First-principles data

r2SCAN predicts that Nb3Fe8Zn in P3m1 has a mass density of 8.29 g/cm³, an E_hull (compound itself excluded from the hull) of 56 meV atom⁻¹, an atomisation energy per atom of 4.83 eV/atom and a N(EF) of 0.66 per eV per atom. DFT (HSE06) predicts that Cu₂O₃ in #167 has a HSE06 band gap before the G0W0 quasiparticle correction of 2.10 eV. r²SCAN+U gives Bi₂NiMnO₆ in #15 a net spin moment of 0.50 μB/atom. As measured, Bi2NiMnO6 (C2) has a saturation moment per atom of 0.4 μB (bulk). r2SCAN predicts that BaGa₅Si₃ in #11 (without spin polarization) has a mean atomic volume of 21.9 Å³ per atom. a test of r²SCAN's magnetic order (no splitting calculated) gives Ba₂Sm₂Mn₄O₁₁ in #3 an average altermagnetic splitting ⟨ΔE⟩ from HSE06 of 0.000 eV. r2SCAN predicts that the (100) surface of GeTcO4 in P21/c has a γ_surf of 1.73 J m-2. r2SCAN gives Mn₆IrAl in #38 a formation enthalpy of -0.26 eV/atom. r²SCAN+rVV10 gives Co₃Sn₃As₄ in #229 a mass density of 8.10 g/cm³, an E_hull (compound itself excluded from the hull) of 252 meV atom⁻¹, an atomisation energy per atom of 3.69 eV/atom and a N(EF) of 0.55 per eV per atom.